[rev-vdW-DF2] one V atom on a perfect, vacancy-free 1H-NbS2 ML sheet (freestanding), where the atom settles on the sheet: Bader charge of V = 1.09 e, Hirshfeld spin moment of V = 0.00 μ_B, total spin magnetic moment = 0 μ_B, distance of closest approach between V and S atoms = 2.17 angstrom, distance of closest approach between V and Nb atoms = 2.87 angstrom
[r2SCAN+rVV10] one V atom on a perfect, vacancy-free 1H-WSe2 ML sheet (freestanding), where the atom settles on the sheet: Bader charge of V = 0.84 e, Hirshfeld spin moment of V = 3.41 μ_B, total spin magnetic moment = 5 μ_B, distance of closest approach between V and Se atoms = 2.43 angstrom, distance of closest approach between V and W atoms = 3.00 angstrom
[rev-vdW-DF2] one V atom on a perfect, vacancy-free 1H-TaS2 ML sheet (freestanding), where the atom settles on the sheet: Bader charge of V = 1.03 e, Hirshfeld spin moment of V = 0.00 μ_B, total spin magnetic moment = 0 μ_B, distance of closest approach between V and S atoms = 2.17 angstrom, distance of closest approach between V and Ta atoms = 2.82 angstrom
[DFT-PBEsol] Co (P63/mmc), cleavage through a sheet of V on Co sites in the (0001) plane, 4.78 V per nm² or 1 per 4 primitive cells of the plane, neutral cell, cut between atomic planes 1.98 Å apart, with V in the crystal before cleaving: Bader charge on V = 0.96 e, shortest vanadium-cobalt distance = 2.458 angstrom, magnetic moment on the V atom = 0.89 μ_B, elongation along the sheet normal = 0.03 angstrom
[DFT (r2SCAN)] AlNi (Pm-3m), V on Ni's site at the antiphase boundary on (112), 1/2[11-1] translation across the fault plane: vanadium Bader net charge at the nearest site to the fault plane = 0.39 e, nearest-neighbour distance of V at the site closest to the fault plane = 2.493 angstrom, Bader charge of V far from the fault = 0.04 e, nearest-neighbor distance of V far from the fault = 2.556 angstrom, V_rel (far from the fault) = 6.4 Å3
[r2SCAN+rVV10] one V atom on free-standing monolayer 1H-WS2 with one S vacancy in the upper face, where it lands from below: Bader charge of V = 1.02 e, Hirshfeld spin moment of V = 3.19 μ_B, total spin magnetic moment = 5 μ_B, distance of closest approach between V and S atoms = 2.31 angstrom, distance of closest approach between V and W atoms = 2.86 angstrom
[r2SCAN+rVV10] V adatom on a free-standing 1T-HfS2 monolayer with a nearest-neighbour S divacancy across the layer, one vacancy in the top and one in the bottom face, where the atom settles on the sheet: Bader charge of V = 0.22 e, distance of closest approach between V and S atoms = 2.38 angstrom, distance of closest approach between V and Hf atoms = 2.77 angstrom
[r2SCAN+rVV10] one V atom on free-standing monolayer 1H-MoS2 with two neighbouring empty S columns, where it lands: Bader charge of V = 0.85 e, Hirshfeld spin moment of V = 0.82 μ_B, total spin magnetic moment = 1 μ_B, distance of closest approach between V and S atoms = 2.39 angstrom, distance of closest approach between V and Mo atoms = 2.40 angstrom
[DFT (r2SCAN)] Ir (Fm-3m), V on Ir's site at the coherent twin boundary on (111): vanadium Bader net charge at the nearest site to the fault plane = 1.38 e, nearest-neighbour distance of V at the site closest to the fault plane = 2.676 angstrom, Bader charge of V far from the fault = 1.39 e, nearest-neighbor distance of V far from the fault = 2.682 angstrom, V_rel (far from the fault) = -1.4 Å3
[DFT (r2SCAN)] Ru (P63/mmc), V on Ru's site at the top of the slip by 1/3[-12-10] on (10-10): vanadium Bader net charge at the nearest site to the fault plane = 1.17 e, nearest-neighbour distance of V at the site closest to the fault plane = 2.489 angstrom, Bader charge of V far from the fault = 1.17 e, nearest-neighbor distance of V far from the fault = 2.63 angstrom, V_rel (far from the fault) = -0.4 Å3
[r2SCAN+rVV10] one V atom on a perfect, vacancy-free 1T-HfSe2 ML sheet (freestanding), where the atom settles on the sheet: Bader charge of V = 1.13 e, distance of closest approach between V and Se atoms = 2.39 angstrom, distance of closest approach between V and Hf atoms = 3.23 angstrom
[DFT (r2SCAN)] Au (Fm-3m), V on Au's site at the top of the slip by 1/6[11-2] on (111): vanadium Bader net charge at the nearest site to the fault plane = 1.26 e, nearest-neighbour distance of V at the site closest to the fault plane = 2.822 angstrom, Bader charge of V far from the fault = 1.26 e, nearest-neighbor distance of V far from the fault = 2.877 angstrom, V_rel (far from the fault) = -1.8 Å3
[r2SCAN (VASP)] Ge (Fd-3m), V on Ge's site at the intrinsic stacking fault on (111), charge state +1 (remark: the charge may not stay on the guest): vanadium Bader net charge at the nearest site to the fault plane = 1.0 e, d_min(V–Ge) at the site closest to the fault plane = 2.485 angstrom, off-center displacement of V at the site closest to the fault plane = 0.04 angstrom, Bader charge of V far from the fault = 1.0 e, minimum V–Ge distance far from the fault plane = 2.468 angstrom, off-site shift Δr(V) at a site remote from the fault = 0.00 angstrom
[DFT (r2SCAN)] single interstitial V atom in a-TiN, initially placed in the largest voids and relaxed, averaged over sites (remark: a learned potential made the glass): net Bader charge on V at the saddle point of the lowest-barrier jump = 0.96 e, atoms-in-molecules (AIM) volume of V at the saddle of the easiest diffusion jump = 11.2 Å3, magnetic moment of V at the easiest hop's saddle = 0.6 μ_B, distance from V to its nearest atom at the easiest hop's saddle = 1.94 angstrom
[DFT (r2SCAN)] Ta (Im-3m), V on Ta's site at the top of the slip by 1/2[1-11] on (110): vanadium Bader net charge at the nearest site to the fault plane = 0.32 e, nearest-neighbour distance of V at the site closest to the fault plane = 2.752 angstrom, Bader charge of V far from the fault = 0.41 e, nearest-neighbor distance of V far from the fault = 2.824 angstrom, V_rel (far from the fault) = -3.3 Å3
[DFT (r2SCAN)] single interstitial V atom in a-W2N, initially placed in the largest voids and relaxed, averaged over sites (remark: a learned potential made the glass): q_Bader(V) at the energy minimum = 1.38 e, Bader volume of V at rest = 8.9 Å3, local magnetic moment of V in the relaxed position = 0.3 μ_B, d_min(V–X) at rest, X = any neighbouring atom = 1.94 angstrom